[r²SCAN on r²SCAN+rVV10 geometries] bare α-Al₂O₃ (0001) substrate, intact adsorbed AlMe3, coverage 0.73 per nm² (remark: at best metastable, as a reacted form is lower): ΔE_vac (adsorbate-covered minus adsorbate-free surface) = -0.42 eV
[r²SCAN on r²SCAN+rVV10 geometries] α-cristobalite SiO₂(101) with 4.9 Q³ silanols/nm², reacted In(NMe2)3 (turned into C6H20InN3 (with H2 from the slab, on O)), coverage 0.61 per nm² (remark: other products may be lower): ΔE_vac (adsorbate-covered minus adsorbate-free surface) = -1.56 eV
[r²SCAN on r²SCAN+rVV10 geometries] bare (100)-oriented silicon surface with asymmetric dimers in a primitive (2×2) pattern, intact adsorbed Si2Cl6, coverage 0.85 per nm² (remark: at best metastable, as a reacted form is lower): ΔE_vac (adsorbate-covered minus adsorbate-free surface) = 0.28 eV
[r²SCAN on r²SCAN+rVV10 geometries] hydroxyl-covered monoclinic HfO₂(1̄11) with OH densities of 2.3 nm⁻² (terminal) and 2.3 nm⁻² (bridging), reacted CH2 (turned into CH3 (with H from the slab, on O)), coverage 0.76 per nm² (remark: other products may be lower): ΔE_vac (adsorbate-covered minus adsorbate-free surface) = -0.10 eV
[r²SCAN on r²SCAN+rVV10 geometries] clean MgO(100) surface, intact adsorbed MoO2Cl2, coverage 0.71 per nm² (remark: a bond of the surface opens): ΔE_vac (adsorbate-covered minus adsorbate-free surface) = 1.10 eV
[r²SCAN on r²SCAN+rVV10 geometries] amorphous InGaZnO₄ bearing 6.9 OH groups per square nanometer, adsorbed product of the step O-H* + TiCl4 → O-TiCl3* + HCl, coverage 0.86 per nm² (remark: one small patch, and a learned potential made the glass; the surface is metastable, as it has a lower form; the product may have lower forms): ΔE_vac (adsorbate-covered minus adsorbate-free surface) = 0.72 eV
[r²SCAN on r²SCAN+rVV10 geometries] clean (0001) surface of β-Si₃N₄, intact adsorbed SiMe3(NMe2), coverage 0.67 per nm² (remark: the surface is metastable, as it has a lower form; at best metastable, as a reacted form is lower): ΔE_vac (adsorbate-covered minus adsorbate-free surface) = -1.18 eV